Sr2IrAuC (P4/mmm, tetragonal), B replacing C (B_C), 1 in 6 by DFT-HSE06 → DOS within ~0.4 eV of EF 0.282 states/eV per atom
LaCo2BP (I4mm), neutral P-on-B antisite, 25-atom cell by DFT-r2SCAN → DOS within ~0.4 eV of EF 0.622 states/eV per atom
WRu6Al5 (Cmmm) by DFT-HSE06 → DOS within ~0.4 eV of EF 0.365 states/eV per atom
ordered ZrPtTeS0.5Se2.5 (Pm, monoclinic) by rev-vdW-DF2 → DOS within ~0.4 eV of EF 0.217 states/eV per atom, mixing energy relative to Zr2Pt2S3Se5 and Zr2Pt2Te3Se5 in the Pm structure 25.91 meV atom⁻¹
Nb6Mo5Cu (Immm) by DFT-HSE06 → DOS within ~0.4 eV of EF 0.583 states/eV per atom
Cu2HfP2 (P-3m1, trigonal), Sc replacing Hf (Sc_Hf), 1 in 6 by DFT (LDA) → DOS within ~0.4 eV of EF 0.149 states/eV per atom
Ti3NbCo8 (Cm, monoclinic), Ag replacing Ti (Ag_Ti) (next to 12 Co and 4 Ti), 1 in 9 by DFT-PBEsol (remark: doubtful: it relaxed to a cell whose proportions differ from the given one's by over 8%) → DOS within ~0.4 eV of EF 1.385 states/eV per atom
ordered W0.75Mo0.25N (Pmn21, orthorhombic), neutral Mo monovacancy (V_Mo), 32-atom cell by DFT-r2SCAN → DOS within ~0.4 eV of EF 0.438 states/eV per atom
Sr2Pt4Zn3Al (P-4m2, tetragonal) by HISS → DOS within ~0.4 eV of EF 0.277 states/eV per atom
Sr2AuGe3 (Fmmm, orthorhombic), Cd replacing Au (Cd_Au), 1 in 4 by DFT-HSE06 → DOS within ~0.4 eV of EF 0.206 states/eV per atom
Cs2NbCl4I2 (I4/mmm), neutral I vacancy, 36-atom cell by DFT-PBEsol → DOS within ~0.4 eV of EF 0.825 states/eV per atom
ordered Hf0.25Zr0.75N (P4/mmm, tetragonal), F replacing N (F_N) (next to 6 Zr), 1 in 16 by DFT-PBEsol → DOS within ~0.4 eV of EF 0.351 states/eV per atom
TiNb2Sn (P42/mmc, tetragonal), neutral Sn monovacancy (V_Sn), 32-atom cell by BLYP (remark: doubtful: the average over energy may be far from the value at the Fermi level itself, and can even change the other way) → DOS within ~0.4 eV of EF 1.316 states/eV per atom
Ti4AlC3 (P63/mmc, hexagonal), B replacing C (B_C) (site 1 of 2), 5.56% B by TM → DOS within ~0.4 eV of EF 0.294 states/eV per atom
TiCo8 (I4/mmm) by DFT-r2SCAN (remark: doubtful) → DOS within ~0.4 eV of EF 0.779 states/eV per atom, spin polarization ratio near the Fermi energy -64.39 %, largest local spin magnetic moment μ_spin 1.784 Bohr magnetons
VPt3Se6Te2 (P-3m1, trigonal) by DFT-PBEsol → DOS within ~0.4 eV of EF 0.466 states/eV per atom, spin polarization ratio near the Fermi energy 48.05 %, largest local spin magnetic moment μ_spin 1.543 Bohr magnetons